Calculated properties

We ran r2SCAN+rVV10 on SiBCP (space group P3m1, trigonal) and found that its modulus of rigidity (G) is 172 GPa and its Young modulus is 398 GPa.